Compound  Symmetry  Theory  Layer net moment [μB per formula unit]  Layer thickness between outermost nuclei [Å]  Layer strain when freed [%]  Layer spacing in the crystal [Å]  Shortest contact between layers [Å]
Eu1 I4 Sr1  P2/m  r2SCAN+rVV10  7  3.64  -0.3  6.97  4.29